Computed values

| Compound | Case | Functional | Remark | Isotropic ¹³⁹La hyperfine coupling a [MHz] | Axial ¹³⁹La hyperfine coupling b (A∥ = a + 2b) [MHz] |
|---|---|---|---|---|---|
| A-lanthanum oxide | vanadium substituting for La, charge +1, spin 1/2, about Cs symmetry, nucleus: La with 7 O at 2.32 to 2.73 Å, 3.39 Å from the atom with the most spin | HSE06 | hardly checked against measurements for such a metal; the isotropic part lacks core polarization | 42.6 | 2.16 |